Simulation summary

1. Gd2Ti2O7 (Cmc21), (010) surface, ending in O over Gd, from the bulk band edges: r2SCAN conduction band minimum below the vacuum level 3.34 eV
2. zinc beryllium sulfide (ZnBe2S3) (Fdd2), (132) surface plane, ZnBe2S3-terminated, with ZnBe2S3 beneath, from the bulk band edges: r2SCAN conduction band minimum below the vacuum level 3.01 eV
3. BaCF (C2/m), (111) surface plane, F-terminated, with Ba beneath, from the bulk band edges: r2SCAN conduction band minimum below the vacuum level 1.33 eV
4. chalcopyrite ZnSiSb2, (001) surface plane, terminated by a half-occupied layer of Sb, with ZnSi beneath, from the bulk band edges: HSE06 conduction band minimum below the vacuum level 3.82 eV
5. barium copper indium sulfide (BaCu3InS4) (Ama2), (110) surface plane, terminated by 3 S, with CuS beneath, from the bulk band edges: r2SCAN conduction band minimum below the vacuum level 3.65 eV
6. copper magnesium oxide (Cu2MgO3) (Pmmn), (001) surface plane, Mg-terminated, with O and 2 Cu beneath, from the bulk band edges: HSE06 conduction band minimum below the vacuum level 1.05 eV
7. potassium magnesium oxide (K6MgO4) (P6_3mc), (21-30) surface plane, K-terminated, with K (out of KMgO), K, a half-occupied layer of O, a half-occupied layer of O, 2 K, a half-occupied layer of O, MgO (out of KMgO) and K beneath, from the bulk band edges: r2SCAN (remark: The ionisation energy lies outside the usual range, so it may be wrong) conduction band minimum below the vacuum level -0.56 eV
8. strontium copper fluoride (SrCu2F8) (I422), (001) surface plane, terminated by a half-occupied layer of Cu, with 4 F beneath, from the bulk band edges: r2SCAN conduction band minimum below the vacuum level 7.72 eV
9. potassium sodium gallium phosphide (K2NaGaP2) (Ibam), (010) surface plane, K-terminated, with P beneath, from the bulk band edges: HSE06 conduction band minimum below the vacuum level 0.16 eV
10. dolomite-type CaCo(CO3)2, (0001) surface plane, terminated by a half-occupied layer of Co, with CO3 beneath, from the bulk band edges: r²SCAN+U conduction band minimum below the vacuum level 2.89 eV
11. LiNbO3-type ZnSnO3 (R3c), (0001) surface plane, terminated by a half-occupied layer of Sn, with Zn beneath, from the bulk band edges: r2SCAN conduction band minimum below the vacuum level 4.57 eV
12. Cu3VTe3Se (R3m), (10-11) surface plane, terminated by a half-occupied layer of Cu, with Te beneath, from the bulk band edges: r2SCAN conduction band minimum below the vacuum level 3.69 eV
13. cubic perovskite CsCdF3 (Pm-3m), (210) surface, ending in F (out of CsF) over CdF (out of CdF2) and CsF, from the bulk band edges: HSE06 conduction band minimum below the vacuum level 3.32 eV
14. Sc2TeS2 (Immm), (001) surface, ending in half a plane of Te over Sc, from the bulk band edges: r²SCAN+rVV10 conduction band minimum below the vacuum level 5.24 eV
15. C4H14MnN8O6 (P-1), (010) surface plane, terminated by O (out of HO), with H (out of HO) and H beneath, from the bulk band edges: r²SCAN+rVV10 conduction band minimum below the vacuum level 4.99 eV
16. cesium gold chloride (CsAuCl4) (C2/c), (001) surface plane, terminated by a half-occupied layer of Cs, with Cl beneath, from the bulk band edges: HSE06 conduction band minimum below the vacuum level 4.10 eV
17. magnesium cadmium oxide (MgCd3O4) (P-43m), (100) surface plane, terminated by a half-occupied layer of Cd, with 2 O beneath, from the bulk band edges: HSE06 conduction band minimum below the vacuum level 4.07 eV
18. strontium copper oxide (Sr5Cu2O8) (I4/mmm), (100) surface plane, SrCu2O4-terminated, with Sr2O2 beneath, from the bulk band edges: r2SCAN conduction band minimum below the vacuum level 4.39 eV
19. aluminum chromium oxide (Al4Cr2O9) (P-3c1), (0001) surface plane, Al-terminated, with 3 O beneath, from the bulk band edges: r²SCAN+U conduction band minimum below the vacuum level 2.11 eV
20. Cu2CoSiO5 (C2/m), (11-1) surface plane, terminated by a half-occupied layer of Cu, with Cu and O beneath, from the bulk band edges: HSE06 conduction band minimum below the vacuum level 3.63 eV
21. calcio-olivine (Ca2SiO4), (100) surface plane, Ca-terminated, with 2 O beneath, from the bulk band edges: r2SCAN conduction band minimum below the vacuum level -0.04 eV
22. zinc beryllium oxide (Zn3BeO4) (Pmn2_1), (010) surface plane, O-terminated, with Zn beneath, from the bulk band edges: HSE06 conduction band minimum below the vacuum level 3.98 eV
23. Zr3GeO8 (I-42m), (001) surface plane, terminated by 2 O, with 2 Zr beneath, from the bulk band edges: HSE06 conduction band minimum below the vacuum level 3.05 eV
24. cobalt ruthenium fluoride (CoRuF6) (R-3), (01-12) surface plane, terminated by a half-occupied layer of F, with 2 F, CoRu, 2 F, 2 F and 2 F beneath, from the bulk band edges: HSE06 conduction band minimum below the vacuum level 6.27 eV